With G0W0 from r2SCAN, with spin-orbit coupling where it matters, at 300 K, we obtain for SrMgSi in Pnma a valence-band density of states mass from G₀W₀ of 0.60 m_e. Calculations on LiInS2 in Pna21 with G0W0 from r2SCAN, with spin-orbit coupling where it matters, at 300 K yield a valence-band density of states mass from G₀W₀ of 1.68 m_e. Calculations on Sr2AuTaO6 in P21/m (start: r²SCAN, carriers: holes) with G0W0 from r2SCAN, with spin-orbit coupling where it matters, at 300 K yield a valence-band density of states mass from G₀W₀ of 7.60 m_e. Calculations on KVO3 in Pbcm with G0W0 from r2SCAN, with spin-orbit coupling where it matters, at 300 K yield a valence-band density of states mass from G₀W₀ of 7.44 m_e.